PBEsol+D3 predicts that AgAlSeTe in I212121 has a formation energy of -0.4 eV per atom. r²SCAN+D3(BJ) predicts that Na2PbCdCl6 in R3 (remark: doubtful: it includes the strain energy of another functional's geometry) has a formation energy of -1.7 eV per atom. TPSS gives CaAl2Te4 in I422 (remark: doubtful: it includes the strain energy of another functional's geometry) a formation energy of -0.8 eV per atom. r²SCAN predicts that Cu2Hg2Ga2TeS5 in P1 has a formation energy of -0.5 eV per atom. r²SCAN+rVV10 gives Cd2HgSeTe2 in Cm (remark: doubtful: it includes the strain energy of another functional's geometry) a formation energy of -0.4 eV per atom. LDA gives Y2Cu2Sn in Cmmm a formation energy of -0.5 eV per atom. GAM predicts that InSc2AlSb4 in R3m has a formation energy of 0.1 eV per atom. MACE-MPA-0 (machine-learned potential) gives ordered CdS0.25Se0.75 in R3m a formation energy of -0.6 eV per atom. PBEsol predicts that CdAu2GeS2Se2 in C2 has a formation energy of -0.2 eV per atom. LDA predicts that SrCu2Al3 in P6/mmm has a formation energy of -0.3 eV per atom. r²SCAN+rVV10 predicts that Hf3Te2 in I4/mmm (remark: doubtful: it includes the strain energy of another functional's geometry) has a formation energy of -0.7 eV per atom. MS-PBEl gives Ba4PTe2I in I4/mmm a formation energy of -1.7 eV per atom.